crystal  system  functional  remark  formation energy at the electrode's Fermi level (against F2 molecules) [eV]
interstitial F in a stack of amorphous HfO2 between TiN(001) electrodes with 5.2 extra O per nm²  site 8.8 Å from the electrode's outer plane (interface 1, in a-HfO2), 8.6×10¹³ /cm²  r2SCAN  one site in one model; only one void was searched; not checked against measurements  -3.30